{"compound": "NbFeCo4", "space_group": "F-43m", "method": "LDA (VWN)", "density of states within about 0.4 eV of the Fermi level [states/eV per atom]": 1.316, "spin polarisation near the Fermi level [%]": -51.48, "largest spin moment on one atom [μB]": 2.572}
{"compound": "orthorhombic NbPtSi", "space_group": "Pnma, No. 62", "method": "HSE06", "density of states within about 0.4 eV of the Fermi level [states/eV per atom]": 0.411}
{"compound": "AlB2-type NbB₂", "space_group": "P6/mmm, No. 191", "method": "BEEF-vdW", "density of states within about 0.4 eV of the Fermi level [states/eV per atom]": 0.355, "shear modulus (Hill average) [GPa]": 207.8, "Young's modulus (Hill average) [GPa]": 502.6, "elastic constant C11 [GPa]": 595.8, "elastic constant C12 [GPa]": 117.7, "elastic constant C13 [GPa]": 185.8, "experiment": "Young's modulus = 637 GPa (ε, AlB2 type)"}
{"compound": "orthorhombic NbVFe", "space_group": "Pmmn, No. 59", "system": "superlattice with a 2 + 2 repeat", "method": "PBEsol", "density of states within about 0.4 eV of the Fermi level [states/eV per atom]": 0.850, "shear modulus (Hill average) [GPa]": 78.59, "Young's modulus (Hill average) [GPa]": 211.0, "Poisson's ratio (Hill average)": 0.342, "longitudinal speed of sound in a polycrystal [km/s]": 6.316, "transverse speed of sound in a polycrystal [km/s]": 3.093}
{"compound": "tetragonal HfTiRhAu₃", "space_group": "P4mm, No. 99", "system": "superlattice with a 1 + 1 repeat", "method": "r2SCAN+rVV10", "density of states within about 0.4 eV of the Fermi level [states/eV per atom]": 0.575}
{"compound": "1T-NbSe₂", "method": "OFR2", "density of states within about 0.4 eV of the Fermi level [states/eV per atom]": 0.544}
{"compound": "tetragonal Mo2B", "space_group": "I4/mcm", "method": "r2SCAN+rVV10", "density of states within about 0.4 eV of the Fermi level [states/eV per atom]": 0.603}
{"compound": "cubic SbRh₃", "space_group": "Pm3̄m, No. 221", "method": "r²SCAN", "remark": "doubtful: the average over energy may be far from the value at the Fermi level itself, and can even change the other way", "density of states within about 0.4 eV of the Fermi level [states/eV per atom]": 0.645}